Calculated properties

Formula; Symmetry; System; Theory; Computed energy band gap [eV]
TaNbN2; Imm2; -; BLYP; 0.49
AuGa3; Amm2; +3% biaxial strain in the (001) plane; DFT (r2SCAN); 0.00